Computed values

According to DFT-r2SCAN, Hf2Ti3As2 (space group C2/m, no. 12) has a formation enthalpy of -0.79 eV/atom.

According to DFT-HSE06, ordered Ba0.5Sr0.5Te (space group P4/mmm, no. 123) has a calculated bandgap energy of 2.35 eV.

According to DFT-r2SCAN, ScZrPd (space group Cmcm, no. 63) has an ε″ (interband, 3 eV) of 10 and an ε″ (interband, 5 eV) of 8.9.

According to r²SCAN+rVV10, Ag2Cd3Cl8 (space group C2/m, no. 12) has an energy above the ground-state hull of 16 meV/atom, an atomisation energy per atom of 2.78 eV/atom and a D_calc of 4.42 g cm⁻³.